| Compound | Symmetry | Case | Method | Density of states within about 0.4 eV of the Fermi level [states/eV per atom] |
|---|---|---|---|---|
| rhombohedral YRhAl4Ge2 | R-3m | neutral vacancy on the germanium sublattice (VGe), 32-atom cell | DFT-r2SCAN | 0.276 |
| TiPtNiZn | I-4m2 | Ta substituting for Ti, 1 in 8 | DFT-PBEsol | 0.721 |
| hexagonal HfTaPd6 | P6_3/mmc | neutral vacancy on the hafnium sublattice (VHf), 48-atom cell | DFT-HSE06 | 0.239 |
| trigonal Ba3Cu4P4 | P-3m1 | strontium dopant on a barium site (SrBa) (site 2 of 2), 1 in 9 | vdW-DF3-opt2 | 0.438 |